ordered AlAs0.25Sb0.75 (space group P3m1), -1.5% [0001] uniaxial strain by PET-OMat-S (machine-learned potential) → κ_l,avg (300 K) 21.79 W m-1 K-1, κ_L (⊥ c, 300 K) 23.72 W m-1 K-1, κ_L along the c axis at 300 K 17.94 W m-1 K-1, isotropic average of the lattice thermal conductivity tensor at 300 K in the absence of isotopic disorder 22.09 W m-1 K-1